When the gas-phase reaction SiF3(OCH2CF3) → SiF3 + OCH2CF3 is calculated with a collision-limit estimate on ωB97M(2)//PBE0-D3(BJ) (remark: not checked against measurements), the upper limit of log10 k∞ (k∞ in s⁻¹) at 200 °C is -38.0, the upper limit of log10 k∞ (k∞ in s⁻¹) at 300 °C is -27.9 and the upper limit of log10 k∞ (k∞ in s⁻¹) at 400 °C is -20.8. We ran DLPNO-CCSD(T)/CBS//B3LYP-D4 plus ωB97M-V/SMD solvation on the breaking of the silicon-silicon bond in Si(SiH3)(OH)2-SiH3 (a molecular model of silicon) by liquid water (3 additional explicit water molecules, pure water, associative pathway, not the lowest one found) (remark: this method missed its lab check) and found that its Gibbs free energy barrier at 25 °C (largest rise from the reactants or any preceding minimum) is 108.1 kJ mol⁻¹. When the reaction O-H* + AlMe2Cl → O-AlMeCl* + CH4 (first ligand exchange) on hydroxylated ZrO2 (monoclinic) (-111), 4.5 bridging OH/nm^2 (in-plane supercell area 1.33 nm²) is calculated with r2SCAN+rVV10, the Bader atomic charge Q(O) of the reacting atom in the transition-state structure is -1.44 e, the Bader atomic charge Q(H) of the reacting atom in the transition-state structure is 0.51 e, the Bader atomic charge Q(Al) of the reacting atom in the transition-state structure is 2.49 e and the Bader atomic charge Q(C) of the reacting atom in the transition-state structure is -0.60 e. We ran LAK on r2SCAN geometries on an O atom (bonded to 1 In, 1 Ga and 1 Zn; 3.32 Å from the defect) at interstitial H (charge +1; as a hydroxyl; nearest metals Zn at 2.5 Å, Zn at 2.6 Å, In at 2.8 Å, Zn at 2.9 Å and Zn at 3.0 Å) in amorphous In-Ga-Zn oxide (In:Ga:Zn = 2:1:2) (remark: such values missed their lab check; a learned potential made the glass) and found that its ¹⁷O quadrupolar coupling constant C_Q is 4.26 MHz. When the band of the antisymmetric Mo-F stretch of F bonded to Mo (mixed with the Mo-O stretch of OH bonded to Mo; bend of OH bonded to two Al; the higher in wavenumber of 2 such; one mode per cell) at the reacting site after the step O-MoF5* + H2O → O-MoF4(OH)* + HF (earlier: MoF6 binds at O-H and loses F as HF) on hydroxylated α-Al2O3(0001), with 15.3 bridging OH per nm² (1.4 nm² cell) is calculated with r2SCAN+rVV10 (remark: the product may have lower forms), the d_avg of the bonds involved in the stretching mode is 1.874 Å and the axial component of the bond's Cartesian interatomic force constant is 20.1 eV/Å². When one NO molecule in organosilicate glass (SiCOH) with one methyl group to three Si (modelled as Si30C10O55H30) is calculated with transition-state theory on rev-vdW-DF2 on r2SCAN+rVV10 geometries (remark: not checked against measurements; the glass is a bond-switching model; the search can miss sites where the gas takes an electron or reacts; uncertain by an order of magnitude or more; a real film may be far more permeable; in some cells the gas only turns or shifts at the saddle, or the top is approximate, as no saddle converged, or the barrier is only a lower bound for its path), the log10 of the permeation coefficient in mol/(m·s·Pa) (low-pressure limit, 25 °C, median of 5 cells) is -22.1, the log10 of the permeation coefficient in mol/(m·s·Pa) (low-pressure limit, 200 °C, median of 5 cells) is -19.4 and the log10 of the permeation coefficient in mol/(m·s·Pa) (low-pressure limit, 400 °C, median of 5 cells) is -18.0. When BH2 adsorbed on W(110) is calculated with optB88-vdW//rev-vdW-DF2 (remark: the same calculation in rev-vdW-DF2 missed its lab check), the formation energy referenced to gas-phase BH3 and H2 is -2.46 eV. When a proton bound to O at the 180° domain wall on (11-20) in R3c LiNbO3 (Y-type wall, q = +1, defect at (0.25, 0.625, 0.875) in the rhombohedral cell of the paraelectric parent, 82 Å² of wall per defect) is calculated with LDA on r2SCAN+rVV10 geometries (remark: not checked against measurements; the defect changes its form as the wall passes; uncorrected for its images' field, which can attract the wall), the domain-wall step barrier through the defect, easier direction is 0.042 eV, the domain-wall step barrier through the defect, harder direction is 0.082 eV, the highest overall energy barrier for domain-wall motion past the defect in the easier direction is 0.691 eV and the E_a for domain-wall motion past the defect (overall, hard direction) is 0.707 eV.